Simulation summary

Cs3CuF3I2 (space group P-1) was studied in DFT (r2SCAN), where its computed bandgap equals 0.7 eV.
Within r2SCAN+rVV10, SrPdIn (space group Pnma) is found to have a formation enthalpy of -0.7 eV atom⁻¹.
intermetallic Zr3W (space group Pm-3n) was studied in DFT (PBE), where its volume equals 21 Å³ per atom.
Within DFT (r2SCAN), Ni5O8 (nickel oxide) (space group C2/m) is found to have a calculated density of 5.77 g/cc, an energy relative to the most stable decomposition products of 24 meV/atom and an energy of cohesion of 4.56 eV atom⁻¹.
Na2NiP (sodium nickel phosphide) (space group P4/nmm) was studied in DFT (r2SCAN), where its total magnetic moment per atom equals 0.0 μ_B/atom.
cubic perovskite CaCl3Cs was studied in hybrid DFT (HSE06), where its computed Eg^dir equals 7.07 eV.
Na3Bi3O8 (sodium bismuth oxide) (space group P2/m) was studied in r2SCAN+D3, where its calculated density equals 6.18 g/cc and its energy relative to the most stable decomposition products equals 116 meV/atom.
FrCsTe (francium cesium telluride) (space group P-62m) was studied in hybrid DFT (HSE06), where its computed bandgap equals 2.1 eV.
Li4GaCr3O8 (lithium gallium chromium oxide) (space group P2/m) was studied in r2SCAN+U, where its volume equals 9 Å³ per atom.
Cl6OV2 (space group C2/m) was studied in r2SCAN+U+rVV10 (remark: the magnetic order is undecided), where its max. atomic moment equals 0.85 Bohr magnetons, its μ0M equals 0.12 T and its energetic preference for ferromagnetism over the lowest-lying alternative ordering equals 0.0 meV per magnetic atom.
Ba2YSc3O8 (barium yttrium scandium oxide) (space group P4/mmm) was studied in DFT (PBE), where its computed Eg^dir equals 2.58 eV.
intermetallic Lu6Co23 (space group Fm-3m) was studied in DFT (r2SCAN), where its volume equals 14 Å³ per atom.
RbCoO2 (rubidium cobalt oxide) (space group Cmce) was studied in r2SCAN+rVV10, where its formation enthalpy equals -1.5 eV atom⁻¹.
B2O8V3 (space group C2/m) was studied in DFT (PBE), where its computed bandgap equals 0.0 eV.
Within r2SCAN+rVV10, Rb2KInCl6 (rubidium potassium indium chloride) (space group Fm-3m) is found to have a computed bandgap of 4.4 eV.
LiEuSb (lithium europium antimonide) (space group P63/mmc) was studied in r2SCAN+rVV10, where its volume equals 26 Å³ per atom.